Formula; Case; Theory; Deformation energy of the surface [eV]; Deformation energy of the adsorbate [eV]; Interaction energy of the deformed adsorbate and surface [eV]; Nonlocal dispersion term of the adsorption energy [eV]; Zero-point energy change on adsorption [eV]; Highest harmonic wavenumber of the adsorbate [cm-1]
N2 adsorption complex on clean Mo(110); molecularly adsorbed at 0.89 per nm²; r2SCAN+rVV10; 0.20; 2.24; -4.24; -0.22; 0.02; 1125